| compound | symmetry | case | method | remark | result |
|---|---|---|---|---|---|
| clean molybdenum (110) surface | - | dicarbonyl(methylcyclopentadienyl)(nitrosyl)molybdenum adsorbed on a full inhibitor layer of bis(dimethylamino)dimethylsilane (bound by SiMe2(NMe2)2 → SiC6H17N2* + ½ H2; 2.0 per nm²), less one molecule per cell,, 1.54 nm² periodic slab model | r²SCAN+rVV10 | the adsorbed molecule has taken so much charge that it has all but reacted | d<sub>min</sub>(C_molecule–Mo_surface) 2.17 Å; d<sub>min</sub>(N_molecule–Mo_surface) 2.11 Å; precursor Mo height above the top non-hydrogen atom of the undisturbed layer -2.4 Å; Bader charge of the adsorbate -3.41 e |
| clean TiN(100) surface | - | ordered monolayer of the carboxylic acid C11H5F17O2 (R-COOH → RCOO* + ½ H2, R = 1H,1H,2H,2H-perfluorodecyl), molecular coverage 3.74 nm⁻², 2 per periodic cell | rev-vdW-DF2 | not checked against measurements | ΔE<sub>rxn</sub> per molecule (vs uncoated surface + gas, negative if favourable) -2.80 eV; monolayer formation energy per unit area from the uncoated surface and the gas (negative if favourable) -10.4 eV/nm²; surface work function prior to functionalisation 3.20 eV |
| baddeleyite (ZrO<sub>2</sub>) | - | hydrogen in an interstitial position (H<sub>i</sub>), total spin moment of 0 μB in the +1 charge state and 1 μB in the 0 charge state | HSE06 hybrid DFT | one charge is never the lowest (negative U); such values missed their lab check | lattice relaxation energy in charge state +1, starting from the relaxed structure of charge state 0 0.87 eV; HR factor, q = +1, starting at the q = 0 geometry 17; effective phonon energy at charge +1, +1/0 configuration coordinate 43 meV; effective phonon energy at charge 0, +1/0 configuration coordinate 38 meV |
| reaction Hdmap* → dmap* + H* on Ni/Si-terminated NiSi(010) (axes b < a < c) | - | Hdmap: 1-dimethylamino-2-propanol, dmap: 1-dimethylamino-2-propoxide | harmonic transition-state theory on optB88-vdW//rev-vdW-DF2 | the same calculation in rev-vdW-DF2 missed its lab check on barriers | log10 k<sub>fwd</sub> (s⁻¹) at 200 °C 13.0; log10 k<sub>fwd</sub> (s⁻¹) at 300 °C 13.1; log10 k<sub>fwd</sub> (s⁻¹) at 400 °C 13.1; log10 of the backward rate constant in site⁻¹ s⁻¹ at 300 °C and unit coverages 1.2; log10 of the reactive sticking probability at 300 °C 0.0 |
| second transition state in the aqueous cleavage of the Si-H bond of SiH(GeH3)2-H (a cluster model of SiGe) by HF | - | 3 further explicit waters, etchant at 1 mol/L, associative path; at this point: Si-H breaks and H transfer | ωB97M-V/SMD//B3LYP-D4 | - | Si-H Wiberg bond order (bond to the leaving group) 0.40; net atomic charge of the silicon centre from intrinsic atomic orbitals 0.67 e; q<sub>IAO</sub>(leaving H) -0.29 e |
| beta-Si3N4 | P63/m | Bi on Si's site, net spin 1 μB at charge 0 and 0 μB at charge -1, in a metastable form at charge -1 | HSE06 hybrid DFT | one charge is never the lowest (negative U); such barriers missed their lab check, and real ones can be far lower | height of the crossing point above the initial-state minimum in the configuration coordinate diagram, hole capture at q = -1 1.45 eV; Marcus-theory energy barrier to hole capture, initial charge -1 0.91 eV |
| gas-phase dissociative ionization e⁻ + AlMe(SMe) → AlMe + SMe⁺ + 2 e⁻ | - | - | ωB97M-V//ωB97X-D3(BJ) | not checked against measurements | minimum energy thermochemically required for the reaction at 0 K 11.37 eV |
| single Pd atom on S-deficient freestanding monolayer 1H-TaS<sub>2</sub>, one S atom removed from the top surface | - | adatom arriving from the upper side, at its relaxed position | rev-vdW-DF2 | - | Bader charge of Pd -0.45 e; Hirshfeld spin moment of Pd 0.00 Bohr magnetons; net spin moment 0 Bohr magnetons; d<sub>min</sub>(Pd–Ta) 2.63 Å |